TiCr₂Ir₃ (space group #123) | r2SCAN | net magnetic moment 0.00 μB per atom
NiPtGeO₅ (space group #14) | r²SCAN+U | volume 10.0 Å³ per atom
HgThMoSe₆ (space group #81) | r²SCAN+rVV10 | density 6.26 g/cm³ | energy above competing phases 446 meV/atom | cohesive energy 3.82 eV/atom | states at Fermi level 0.43 per eV per atom
Sr₉LaNi₅O₂₀ (space group #65) | r2SCAN (remark: the magnetic order is undecided) | net magnetic moment 0.03 μB per atom
Ta₂MnCo₅B₂ (space group #127) | r2SCAN | density 11.16 g/cm³ | energy above competing phases 21 meV/atom | cohesive energy 5.91 eV/atom | states at Fermi level 0.35 per eV per atom
Ba₃RuO₅ (space group #130) | r2SCAN | volume 18.2 Å³ per atom
HgMn₃Te₄ (space group #115), (0 0 1) surface | r²SCAN+rVV10 | surface energy 0.26 J/m²
Na₃Mg₂Mo₃O₈ (space group #199) | r²SCAN+U | volume 11.0 Å³ per atom
Y₂MgO₄ (space group #55) | r2SCAN | volume 12.3 Å³ per atom
Nb₅Si₃ (space group #140), compare: mixture | PBEsol against the same mixture relaxed again | energy in PBEsol above the mixture of its competing phases -55 meV per atom
Ti₇CrAl₂₄ (space group #123) | r2SCAN | volume 15.5 Å³ per atom
YMnC2 (space group Amm2) | PBEsol | formation energy -0.30 eV per atom
CaIn₂TiO₆ (space group #29) | r2SCAN | volume 12.2 Å³ per atom
ScZrO2N (space group Ibca) | diffusion Monte Carlo on cohesion (with LDA's fixed nodes) | cohesive energy by diffusion Monte Carlo 7.10 eV per atom
MoNi₄P (space group #12) | r2SCAN | density 8.79 g/cm³ | energy above competing phases 72 meV/atom | cohesive energy 4.85 eV/atom | states at Fermi level 0.74 per eV per atom
TaO2 (space group Fm-3m), (211) surface | r2SCAN | surface energy 0.59 J/m²
Mn₂PtAl (space group #63) | r2SCAN | net magnetic moment 0.00 μB per atom
Ti₂Co₂NiCuIn₂ (space group #115), double counting: fixed, bands: r2scan, kelvin: 600 | r²SCAN+DMFT at 600 K with a fixed double counting, paramagnetic | paramagnet's gap by DMFT 0.0 eV | paramagnet's largest lasting local moment along one axis by DMFT 0.59 μB | largest instantaneous local moment along one axis by DMFT 1.58 μB
Li₂MnN₂ (space group #72) | r2SCAN | largest atomic moment 1.55 μB | magnetisation 0.00 T
Sn₂SbO₆ (space group #2) | r²SCAN+rVV10 | formation energy -1.82 eV per atom
Sr₂GaCrPO₃ (space group #129) | r2SCAN | shear modulus 54 GPa | Young's modulus 137 GPa
Sc₆MnNi (space group #11) | r2SCAN (remark: the magnetic order is undecided) | net magnetic moment 0.15 μB per atom
Y₄O₅ (space group #108) | r2SCAN (remark: the magnetic order is undecided) | largest atomic moment 0.09 μB | magnetisation 0.08 T
antiperovskite La₃AlC | derived from VASP (SCAN) and from the RPA on formation and cohesion (on r²SCAN's orbitals) | disagreement between the RPA's formation energy and the functional's 0.08 eV per atom
Ni2P2O6·10H2O (space group Cm) | r²SCAN+rVV10 | formation energy -1.25 eV per atom
Cu₂CdGeSe₂S₂ (space group #5) | r2SCAN | volume 21.4 Å³ per atom
MnTaN (space group #129) | PBEsol | net magnetic moment 0.28 μB per atom
Zr₂P₄O₁₁F₆ (space group #12) | r²SCAN+rVV10 | formation energy -3.01 eV per atom
CuAlTe₄ (space group #14), no spin | r²SCAN+rVV10 | formation energy -0.20 eV per atom
RhNbF8 (space group C2/m) | r²SCAN+rVV10 | formation energy -2.56 eV per atom
Cs₂FeO₄ (space group #62) | r²SCAN+U | formation energy -1.42 eV per atom
Rb8Ag2WS8 (space group C2) | r2SCAN | bulk modulus 14 GPa